1. CdI2-type vanadium(II) iodide, uniaxial strain ε = -1.5% along [1-100]: HSE06+D3 average Poisson strain 0.332 %
2. ditantalum pentoxide (Ta<sub>2</sub>O<sub>5</sub>) (Pmmn), uniaxial strain ε = +2% along [001]: r2SCAN average Poisson strain -0.378 %
3. wurtzite ZnTe (P63mc), +1.5% uniaxial strain along [11-20]: r2SCAN average Poisson strain -0.414 %
4. chalcopyrite silver gallium disulfide, uniaxial strain ε = +1.5% along [001]: r2SCAN average Poisson strain -0.590 %
5. AuSiAs (R3m), +3% uniaxial strain along [11-20]: r2SCAN average Poisson strain -0.434 %
6. ZnFeY<sub>2</sub>C (P4/mmm), uniaxial strain ε = +2.4% along [110]: r2SCAN average Poisson strain -0.696 %
7. Ga<sub>3</sub>BP<sub>4</sub> (R3m), uniaxial strain ε = +2% along [0001]: r2SCAN average Poisson strain -0.354 %
8. cobalt distannide (CoSn<sub>2</sub>) (I4/mcm), uniaxial strain ε = +1.5% along [110]: r2SCAN average Poisson strain -0.337 %
9. Ga<sub>2</sub>PSb (P3m1), uniaxial strain ε = -1% along [1-100]: r2SCAN average Poisson strain 0.213 %
10. wurtzite BAs (P63mc), -3% uniaxial strain along [0001]: r2SCAN average Poisson strain 0.197 %
11. rhombohedral tetraaluminium tricarbide, uniaxial strain ε = -4.5% along [1-100]: r2SCAN average Poisson strain 1.029 %
12. Al<sub>2</sub>In<sub>3</sub>N<sub>2</sub>P<sub>3</sub> (R3m), uniaxial strain ε = +2.4% along [1-100]: r2SCAN average Poisson strain -0.650 %